Simulation summary

GdPt2 [I41/amd] / DFT (r2SCAN) (remark: the magnetic order is undecided) / maximum magnetic moment on an individual atom 7.03 μ_B / μ_0M_s 0.00 T / magnitude of the spin polarization at the Fermi level 0.0 % / FM stabilisation energy against the most favourable competing order -4 meV per magnetic atom [experiment: GdPt2 (Fd-3m): saturation moment per atom 2.26 μB]
AlEuH$_6$Li [F-43m] / r2SCAN+U, with Eu²⁺ and U = 5 eV / bottom of the unoccupied 4f states (r2SCAN+U) 9.6 eV / highest filled 4f level in r2SCAN+U -0.8 eV
TlCu3S2 [C2/m] / DFT (r2SCAN) / formation energy -0.29 eV per atom [experiment: formation enthalpy -159.2 kJ/mol, or -0.275 eV/atom (298 K, EMF)]
As$_2$BaTc$_2$ [I4/mmm] / r2SCAN+rVV10 / mean atomic volume 21.6 A^3/atom